Calculated properties

layered hexagonal GaN alloyed with Zn and Ta (33.3% and 16.7% of the cation sublattice, respectively), flat layers imposed, σ = 0, single SQS configuration, Ga24Zn16Ta8N48; r2SCAN (remark: not checked against measurements); lattice constant a 3.384 Å; lattice constant c 4.707 Å
ZrCp(NMe2)3 adsorbed on Si(100)-(2×1), with one H on each dimer atom, adsorbed without dissociation, 0.85/nm²; ωB97M-V//r²SCAN+rVV10 (remark: not checked against measurements); adsorption energy (negative if bound) -0.82 eV
gaseous HfF4(CO), name: carbonyltetrafluorohafnium; binary-encounter-Bethe (BEB) theory on Hartree-Fock orbitals with an ωB97M-V threshold (remark: not checked against measurements; its ionization threshold is unsure; Hartree-Fock's electronic state may differ from DFT's); total electron-impact ionization cross section at 15 eV 0.0296 Å²; total electron-impact ionization cross section at 20 eV 0.729 Å²; total electron-impact ionization cross section at 30 eV 3.57 Å²; total electron-impact ionization cross section at 50 eV 6.76 Å²; total electron-impact ionization cross section at 70 eV 8.27 Å²; total electron-impact ionization cross section at 100 eV 9.06 Å²
cubic Ta (tantalum metal) (space group Im-3m), (100) equi-biaxial tensile straining with free Poisson relaxation perpendicular to the plane; r2SCAN; stiffness of the softest long-wavelength acoustic wave (at 3.5% biaxial strain) 16.4 GPa
amorphous InGaZnO4 (a-InGaZnO4), O atom (bonded to 1 In, 1 Ga and 2 Zn; 3.46 Å from the defect) at an O vacancy (charge 0; the missing O was bonded to 2 In, 1 Ga and 1 Zn; nearest metals Ga at 1.4 Å, In at 2.0 Å, Zn at 2.5 Å, In at 2.7 Å and Zn at 3.2 Å); LAK on r²SCAN geometries (remark: such values missed their lab check; a learned potential made the glass); quadrupole coupling C_Q of ¹⁷O 2.83 MHz
the gas-phase dissociative electron attachment e⁻ + Mo(allyl)(CO) → Mo(CO) + allyl⁻; PBE0-D3(BJ)//ωB97X-D3(BJ) (remark: not checked against measurements; a ground state's spin is unsure); thermochemical threshold energy at 0 K 2.46 eV
gaseous WSF4, name: tetrafluorosulfidotungsten; r²SCAN-D4//ωB97X-D3(BJ) (remark: not checked against measurements); vertical ionization energy 11.49 eV; adiabatic ionization energy 10.90 eV; vertical electron affinity 1.60 eV; adiabatic electron affinity 2.05 eV; anion vertical detachment energy 2.52 eV
amorphous In-Ga oxide (In:Ga = 1:5), O atom (bonded to 3 Ga; 3.96 Å from the defect) at interstitial H (charge -1; as a hydroxyl; nearest metals Ga at 2.5 Å, Ga at 2.5 Å, Ga at 2.7 Å, Ga at 3.0 Å and Ga at 3.1 Å); r2SCAN (remark: not checked against measurements; a learned potential made the glass; metals trap two of the electrons, and in HSE06 such forms are almost never as stable as charge +1; includes a lasting rearrangement of the glass; without the cell's charged background, about 0.2 eV higher per unit of positive charge; with the core hole its sign may differ); initial-state O 1s binding-energy shift (relative to its element's mean in the defect-free film) 0.17 eV; initial-state O 1s binding-energy shift (relative to the same atom without the defect) -0.21 eV
cleavage of the GeCl(OH)–Cl bond in gas-phase GeCl2(OH); ωB97M-V//ωB97X-D3(BJ) (remark: not checked against measurements); bond dissociation energy at 0 K 1.76 eV
fluorinated monoclinic HfO2(-111), with 18.3 F per nm², one impact of a neutral 5 eV F atom, incident along the normal, on a line that passes 1.14 Å from F 1.0 Å above the top and 1.30 Å from Hf 0.5 Å below the top, slab at 0 K, at the moment of the greatest force on the projectile; r²SCAN+rVV10 on r²SCAN geometries (remark: not checked against measurements; one trajectory, not a mean); potential energy (relative to the slab at rest and the projectile far away) 1.08 eV
bare (010) face of beta-Ga2O3, surface O atom (bonded to 3 Ga; 1.7 Å below the surface's top heavy atom; one of 8 alike); PBEsol ΔSCF on r²SCAN+rVV10 geometries (remark: its lab check passed, but had no case like this; the surface is metastable, as it has a lower form); core-level O 1s binding energy (from the vacuum level, calibrated to one measured line) 536.27 eV; core-level O 1s binding-energy shift (relative to the substrate's own line) -0.15 eV
B19 MoRh, r2SCAN-optimized geometry with lattice parameters b < a < c; r2SCAN (remark: the lattice has imaginary phonons at 295 K in one or more functionals); product ρλ of resistivity and mean free path (constant mean free path, along a) 6.66 ×10⁻¹⁶ Ω m²; product ρλ of resistivity and mean free path (constant mean free path, along b) 5.27 ×10⁻¹⁶ Ω m²; product ρλ of resistivity and mean free path (constant mean free path, along c) 7.48 ×10⁻¹⁶ Ω m²; product ρλ of resistivity and mean free path (constant mean free path, from the conductivity's mean over directions) 6.33 ×10⁻¹⁶ Ω m²